Formula & Symmetry & Theory & Remark & Result & expt. \\
\hline
AlBeO$_{8}$PSiV & P3, #143 & r²SCAN+U & - & maximum local moment m$_{max}$ 2.29 μ_B; net magnetization 0.00 T; ferromagnetic stabilization energy relative to the lowest competing magnetic order -1.1 meV per magnetic atom & - \\
C$_{2}$CrN$_{2}$Sc$_{3}$ & P6$_{3}$/mmc, #194 & r²SCAN & - & maximum local moment m$_{max}$ 1.27 μ_B; net magnetization 0.00 T; absolute DOS spin polarization at E$_{F}$ 0.00 %; ferromagnetic stabilization energy relative to the lowest competing magnetic order -84 meV per magnetic atom & - \\
CoMg$_{2}$O$_{4}$ & P4$_{1}$22, #91 & HSE & - & maximum local moment m$_{max}$ 0.98 μ_B; net magnetization 0.00 T; ferromagnetic stabilization energy relative to the lowest competing magnetic order -4 meV per magnetic atom & - \\
MnFe3F10 & P2/c & r²SCAN+U & - & maximum local moment m$_{max}$ 4.10 μ_B; net magnetization 0.00 T; ferromagnetic stabilization energy relative to the lowest competing magnetic order -82 meV per magnetic atom & - \\
Fe$_{4}$Os & Fmmm, #69 & OFR2 & the magnetic order is undecided & maximum local moment m$_{max}$ 2.56 μ_B; net magnetization 0.00 T; absolute DOS spin polarization at E$_{F}$ 0.00 %; ferromagnetic stabilization energy relative to the lowest competing magnetic order -2 meV per magnetic atom & - \\
Y2RuO6 & C2 & r²SCAN & the magnetic order is undecided & maximum local moment m$_{max}$ 1.05 μ_B; net magnetization 0.20 T; absolute DOS spin polarization at E$_{F}$ 100 %; ferromagnetic stabilization energy relative to the lowest competing magnetic order 2 meV per magnetic atom & - \\
AgCrIn$_{8}$ & Pm$\bar{3}$m, #221 & r²SCAN & - & maximum local moment m$_{max}$ 3.35 μ_B; net magnetization 0.00 T; absolute DOS spin polarization at E$_{F}$ 0.00 %; ferromagnetic stabilization energy relative to the lowest competing magnetic order -19 meV per magnetic atom & - \\
NiSiO4 & Cm & r²SCAN+U & - & maximum local moment m$_{max}$ 1.68 μ_B; net magnetization 0.13 T; ferromagnetic stabilization energy relative to the lowest competing magnetic order -35 meV per magnetic atom & - \\
CaFe$_{2}$O$_{4}$ & P2$_{1}$, #4 & HSE & - & maximum local moment m$_{max}$ 3.72 μ_B; net magnetization 0.00 T; ferromagnetic stabilization energy relative to the lowest competing magnetic order -277 meV per magnetic atom & CaFe2O4 (Pnma): ordered moment = 4 μB (for Fe, 4.2 K) \\
CrSi$_{2}$Ti & Cmce, #64 & r²SCAN & - & maximum local moment m$_{max}$ 1.63 μ_B; net magnetization 0.00 T; absolute DOS spin polarization at E$_{F}$ 0.00 %; ferromagnetic stabilization energy relative to the lowest competing magnetic order -43 meV per magnetic atom & - \\
BCo$_{2}$Fe & Cmcm, #63 & r²SCAN & - & maximum local moment m$_{max}$ 2.85 μ_B; net magnetization 1.73 T; absolute DOS spin polarization at E$_{F}$ 56 %; ferromagnetic stabilization energy relative to the lowest competing magnetic order 76 meV per magnetic atom & - \\
Cr$_{3}$Cu$_{2}$S$_{5}$ & P6/mmm, #191 & r²SCAN & - & maximum local moment m$_{max}$ 2.87 μ_B; net magnetization 0.00 T; absolute DOS spin polarization at E$_{F}$ 0.00 %; ferromagnetic stabilization energy relative to the lowest competing magnetic order -80.2 meV per magnetic atom & - \\